Simulation summary

La2ZrTaGe2 (Immm) (on the lattice of La2HfZrGe2) was studied in DFT (r2SCAN), where its computed energy band gap equals 0.00 eV.

Within vdW-DF3-opt2, Ge$_{3}$S$_{5}$Se (Cm, no. 8) (+2% (001) biaxial strain) is found to have a computed energy band gap of 0.16 eV.

Within DFT (LDA), AlSe (R3m, no. 160) is found to have a computed minimum direct band gap of 1.830 eV.

CoNi$_{3}$In$_{4}$ (Im$\bar{3}$m, no. 229) was studied in HSE12, where its magnetic moment equals 0.22 μ_B/atom.

Within DFT (r2SCAN), NbLiCu$_{4}$ (F$\bar{4}$3m, no. 216) (in the NbPdCu$_{4}$ lattice) is found to have a N(E) within ~0.2 eV of E$_{F}$ of 0.638 states/eV per atom, a direction-averaged Drude plasma frequency of 3.173 eV and a ρ × λ (directional average) of 14.24 10⁻¹⁶ Ω m².

Ti$_{2}$CSb (P6$_{3}$/mmc, no. 194) was studied in mBEEF, where its N(E) within ~0.2 eV of E$_{F}$ equals 0.629 states/eV per atom.

MoSi$_{2}$ (P4/mmm, no. 123) was studied in MS2, where its N(E) within ~0.2 eV of E$_{F}$ equals 0.502 states/eV per atom and its average electron speed at the Fermi level equals 3.195 10⁵ m/s.

Within DFT (r2SCAN), SnSi$_{3}$ (P$\bar{3}$m1, no. 164) (6 GPa) is found to have a volume of 21.9 A^3/atom.

Within vdW-DF2, SnSe$_{2}$ (R3m, no. 160) (remark: doubtful: it relaxed to a cell whose proportions differ from the given one's by over 8%) is found to have a N(E) within ~0.2 eV of E$_{F}$ of 0.670 states/eV per atom and an average electron speed at the Fermi level of 4.946 10⁵ m/s.

VGaRu$_{2}$ (P4/mmm, no. 123) was studied in HSE12s, where its elastic modulus C$_{13}$ equals 177.6 GPa, its elastic modulus C$_{33}$ equals 484.9 GPa, its elastic modulus C$_{44}$ equals 151.7 GPa, its Poisson's ratio (Hill) equals 0.273, its polycrystalline P-wave velocity equals 6.805 km/s and its transverse wave speed c$_{T}$ in a polycrystalline solid equals 3.803 km/s.

MgLu$_{2}$HfO$_{6}$ (R$\bar{3}$, no. 148) was studied in DFT (PBEsol), where its elastic modulus C$_{33}$ equals 125.6 GPa, its elastic modulus C$_{44}$ equals 44.99 GPa, its Poisson's ratio (Hill) equals 0.245, its polycrystalline P-wave velocity equals 4.901 km/s, its transverse wave speed c$_{T}$ in a polycrystalline solid equals 2.848 km/s and its Debye temperature derived from elastic moduli equals 405.7 K.

IrPt (P4/nmm, no. 129) was studied in DFT (PBEsol) (remark: without LO-TO splitting), where its maximum zone-center phonon frequency (no LO-TO splitting) equals 210 1/cm.

TiIrHgAl (F$\bar{4}$3m, no. 216) was studied in PET-OMat-S (machine-learned potential), where its volume equals 16.3 A^3/atom.

Within DFT (r2SCAN), AgPt (P4/nmm, no. 129) ((2,2) superlattice) is found to have a room-temperature resistivity of 9.7 μΩ·cm.

ZrAlGa$_{2}$ (P4/mmm, no. 123) (in the ZrZnGa$_{2}$ lattice) was studied in DFT (r2SCAN) (remark: doubtful), where its lowest q = 0 optical phonon frequency ν$_{opt}$ (minus sign if imaginary) equals 124.7 1/cm.

Within DFT (r2SCAN), Zr$_{2}$Fe$_{2}$Al (Immm, no. 71) (+3% strain along the [100] axis, no transverse cell relaxation) is found to have a N(E) within ~0.2 eV of E$_{F}$ of 0.643 states/eV per atom, a strain energy of 9.505 meV atom⁻¹ and a uniaxial stress σ (positive in tension) of 6.226 GPa.

Within DFT (r2SCAN), TiIrCdAl (F$\bar{4}$3m, no. 216) (remark: doubtful) is found to have a Tr(κ$_{L}$)/3 at room temperature of 3.042 W/(m K) and a Tr(κ$_{L}$)/3 at room temperature with zero isotopic mass variance of 3.085 W/(m K).

Ta$_{2}$Al (P$\bar{6}$2m, no. 189) was studied in RPA@r2SCAN, where its formation energy per atom equals -0.07 eV atom⁻¹. When Ta2Al (P42/mnm) is measured, the formation enthalpy is -34.2 kJ/mol (298 K, Knudsen effusion mass spectrometry).

Within DFT (r2SCAN), BaAu$_{2}$Ga$_{2}$ (I4/mmm, no. 139) (+2.25% [001] uniaxial strain) is found to have an average transverse strain of -0.777 %.

Within DFT (PBEsol), TaNb$_{2}$Si$_{2}$C$_{5}$ (P3m1, no. 156) is found to have a bulk modulus of 210 GPa.

SrCu2Te2 (I4/mmm) was studied in rev-vdW-DF2, where its volume equals 24.8 A^3/atom.

Within DFT (PBEsol), MgInNO (Pmc2$_{1}$, no. 26) is found to have a volume of 13.9 A^3/atom.

Within DFT (r2SCAN), MgGeN$_{2}$O$_{8}$ (C2/m, no. 12) is found to have a formation energy per atom of -0.70 eV atom⁻¹.

Within DFT (LDA), KICl$_{2}$ (R$\bar{3}$m, no. 166) is found to have a Debye temperature derived from elastic moduli of 151.4 K.